First-principles data

CaPd₄In₂ (No. 140), (100) surface plane, 7.9 Å film by HISS => work function 4.28 eV
Y₃RhPd₂Sn₃ (No. 189), (101̄0) surface plane, 19.5 Å film by mBEEF => work function 3.27 eV
Zr₂Ta₃Si₄ (No. 14), (010) surface plane, 13.6 Å film by DFT-PBEsol => work function 3.71 eV
ordered Ta₀.₂Nb₀.₈Mn (No. 123), (101) surface plane, 11.9 Å film by hybrid DFT (HSE06) => work function 3.73 eV
Mg₂Ga (No. 194), (0001) surface plane, 14.4 Å film by v2-sregTM (remark: doubtful) => work function 3.85 eV
Sr6RhSb2, (10-10) film, about 8 Å thick (on the ordered crystal's own axes), with Na for the outermost Sr by DFT (r2SCAN) => work function 2.27 eV
BaRu₂BP (No. 107), (100) surface plane, 8.0 Å film by TM => work function 3.75 eV
TiZnBi, (001)-oriented slab, about 14 Å thick ({001} on the underlying tetragonal axes), with As for the outermost Bi by DFT-PBEsol => work function 4.03 eV